Computed values

r2SCAN predicts that AgBaGeIn2 (space group I4mm) has a unscreened plasma energy of free electrons of 3.71 eV, a least unscreened plasma energy over polarisations of 1.66 eV, a lowest plasmon of 11.02 eV, a sunlight absorbed by an opaque piece of 43 %, a daylight through a 10 nm film of 17 % and a width of hyperbolic range of 0.46 eV.
r2SCAN predicts that Bi2InTi5 (space group I4/mcm) has a unscreened plasma energy of free electrons of 2.11 eV, a least unscreened plasma energy over polarisations of 1.43 eV, a lowest plasmon of 16.47 eV, a sunlight absorbed by an opaque piece of 48 %, a daylight through a 10 nm film of 31 % and a width of hyperbolic range of 0.00 eV.
r2SCAN predicts that Mg2Pt8As (space group P4/mmm) has a unscreened plasma energy of free electrons of 4.61 eV, a least unscreened plasma energy over polarisations of 4.16 eV, a lowest plasmon of 19.74 eV, a plasmonic quality −ε1/ε2 at 633 nm of 0.38, a sunlight absorbed by an opaque piece of 34 % and a daylight through a 10 nm film of 15 %.
r2SCAN predicts that AgCu3Sb4Sr2 (space group P-4m2) has a unscreened plasma energy of free electrons of 4.39 eV, a least unscreened plasma energy over polarisations of 2.37 eV, a lowest plasmon of 13.11 eV, a sunlight absorbed by an opaque piece of 50 %, a daylight through a 10 nm film of 33 % and a width of hyperbolic range of 0.59 eV.
r2SCAN predicts that GaIn2Mg4 (space group Cmcm) has a unscreened plasma energy of free electrons of 5.63 eV, a least unscreened plasma energy over polarisations of 5.27 eV, a lowest plasmon of 11.79 eV, a plasmonic quality −ε1/ε2 at 633 nm of 0.92, a sunlight absorbed by an opaque piece of 22 % and a daylight through a 10 nm film of 14 %.
r2SCAN predicts that AlMg2Si2 (space group P4/mbm) has a unscreened plasma energy of free electrons of 6.01 eV, a least unscreened plasma energy over polarisations of 5.69 eV, a lowest plasmon of 1.80 eV, a width of clear window above plasmon of 0.00 eV, a sunlight absorbed by an opaque piece of 36 % and a daylight through a 10 nm film of 10 %.
r2SCAN gives FePd6Au (space group P4/mmm) a unscreened plasma energy of free electrons of 5.53 eV, a least unscreened plasma energy over polarisations of 5.34 eV, a plasmonic quality −ε1/ε2 at 633 nm of 0.60, a sunlight absorbed by an opaque piece of 29 %, a daylight through a 10 nm film of 20 % and a width of hyperbolic range of 0.00 eV.
r2SCAN predicts that Ir4Rh3 (space group I4/mmm) has a unscreened plasma energy of free electrons of 8.77 eV, a least unscreened plasma energy over polarisations of 7.84 eV, a plasmonic quality −ε1/ε2 at 633 nm of 0.79, a sunlight absorbed by an opaque piece of 18 %, a daylight through a 10 nm film of 9 % and a width of hyperbolic range of 0.00 eV.
r2SCAN predicts that PrPt2B2C (space group I4/mmm) has a unscreened plasma energy of free electrons of 5.21 eV, a least unscreened plasma energy over polarisations of 5.02 eV, a lowest plasmon of 12.62 eV, a sunlight absorbed by an opaque piece of 50 %, a daylight through a 10 nm film of 35 % and a width of hyperbolic range of 0.00 eV.
r2SCAN predicts that Fe5Ni2 (space group I4/mmm) has a unscreened plasma energy of free electrons of 6.23 eV, a least unscreened plasma energy over polarisations of 5.81 eV, a plasmonic quality −ε1/ε2 at 633 nm of 0.23, a sunlight absorbed by an opaque piece of 36 %, a daylight through a 10 nm film of 21 % and a mean interband ε2 from 800 to 2500 nm of 25.
r2SCAN gives Hf3N6ScY2 (space group C2/m) a unscreened plasma energy of free electrons of 6.06 eV, a least unscreened plasma energy over polarisations of 5.83 eV, a lowest plasmon of 2.51 eV, a width of clear window above plasmon of 0.53 eV, a plasmonic quality −ε1/ε2 at 633 nm of 5.2 and a sunlight absorbed by an opaque piece of 26 %.
r2SCAN+rVV10 gives IrPd3Te8 (space group C2/m) a unscreened plasma energy of free electrons of 3.62 eV, a least unscreened plasma energy over polarisations of 3.02 eV, a lowest plasmon of 18.65 eV, a plasmonic quality −ε1/ε2 at 633 nm of 0.47, a sunlight absorbed by an opaque piece of 33 % and a daylight through a 10 nm film of 21 %.
r2SCAN gives PtZn2 (space group Cmcm) a unscreened plasma energy of free electrons of 6.45 eV, a least unscreened plasma energy over polarisations of 5.67 eV, a lowest plasmon of 15.46 eV, a plasmonic quality −ε1/ε2 at 633 nm of 0.74, a sunlight absorbed by an opaque piece of 33 % and a daylight through a 10 nm film of 35 %.
r2SCAN predicts that Sr3Pd3Cu2 (space group Cmcm) has a unscreened plasma energy of free electrons of 3.17 eV, a least unscreened plasma energy over polarisations of 2.67 eV, a lowest plasmon of 7.11 eV, a plasmonic quality −ε1/ε2 at 633 nm of 0.11, a sunlight absorbed by an opaque piece of 48 % and a daylight through a 10 nm film of 38 %.
r2SCAN gives Ir3Mg2NiSi4 (space group P-4m2) a unscreened plasma energy of free electrons of 3.96 eV, a least unscreened plasma energy over polarisations of 2.79 eV, a lowest plasmon of 19.70 eV, a plasmonic quality −ε1/ε2 at 633 nm of 0.15, a sunlight absorbed by an opaque piece of 37 % and a daylight through a 10 nm film of 22 %.
r2SCAN predicts that NSr4Tl2 (space group I41/amd) has a unscreened plasma energy of free electrons of 2.26 eV, a least unscreened plasma energy over polarisations of 1.04 eV, a lowest plasmon of 6.89 eV, a plasmonic quality −ε1/ε2 at 633 nm of 0.06, a sunlight absorbed by an opaque piece of 52 % and a daylight through a 10 nm film of 32 %.
r2SCAN predicts that Pd6Sc5Zn (space group Immm) has a unscreened plasma energy of free electrons of 4.78 eV, a least unscreened plasma energy over polarisations of 4.40 eV, a lowest plasmon of 11.05 eV, a plasmonic quality −ε1/ε2 at 633 nm of 0.78, a sunlight absorbed by an opaque piece of 36 % and a daylight through a 10 nm film of 54 %.
r2SCAN gives BaInRuZn2 (space group P4/mmm) a unscreened plasma energy of free electrons of 3.72 eV, a least unscreened plasma energy over polarisations of 3.53 eV, a lowest plasmon of 11.49 eV, an interband onset of 0.55 eV, a sunlight absorbed by an opaque piece of 60 % and a daylight through a 10 nm film of 39 %.
r2SCAN predicts that CuS2Zn (space group R3m) has a unscreened plasma energy of free electrons of 3.67 eV, a least unscreened plasma energy over polarisations of 3.12 eV, a lowest plasmon of 2.01 eV, a width of clear window above plasmon of 2.17 eV, a plasmonic quality −ε1/ε2 at 633 nm of 0.39 and a sunlight absorbed by an opaque piece of 50 %.
r2SCAN predicts that Ag2GaSc4Zn (space group R-3m) has a unscreened plasma energy of free electrons of 4.04 eV, a lowest plasmon of 12.70 eV, a sunlight absorbed by an opaque piece of 49 %, a daylight through a 10 nm film of 35 %, a width of hyperbolic range of 0.00 eV and a mean interband ε2 from 800 to 2500 nm of 12.
r2SCAN gives Sc3RuIr2 (space group P-3m1) a unscreened plasma energy of free electrons of 6.02 eV, a least unscreened plasma energy over polarisations of 5.94 eV, a lowest plasmon of 11.72 eV, a plasmonic quality −ε1/ε2 at 633 nm of 0.45, a sunlight absorbed by an opaque piece of 41 % and a daylight through a 10 nm film of 38 %.
r2SCAN predicts that Ag2FS (space group Imma) has a unscreened plasma energy of free electrons of 3.32 eV, a least unscreened plasma energy over polarisations of 1.90 eV, a lowest plasmon of 2.36 eV, a width of clear window above plasmon of 0.52 eV, a plasmonic quality −ε1/ε2 at 633 nm of 0.51 and a sunlight absorbed by an opaque piece of 55 %.
r2SCAN gives AlPd4Pt4 (space group I4/mmm) a unscreened plasma energy of free electrons of 5.87 eV, a least unscreened plasma energy over polarisations of 5.81 eV, a lowest plasmon of 22.44 eV, a plasmonic quality −ε1/ε2 at 633 nm of 0.63, a sunlight absorbed by an opaque piece of 28 % and a daylight through a 10 nm film of 22 %.
r2SCAN gives BaAg2In (space group R-3m) a unscreened plasma energy of free electrons of 4.78 eV, a least unscreened plasma energy over polarisations of 2.19 eV, a lowest plasmon of 7.79 eV, a plasmonic quality −ε1/ε2 at 633 nm of 0.76, a sunlight absorbed by an opaque piece of 38 % and a daylight through a 10 nm film of 51 %.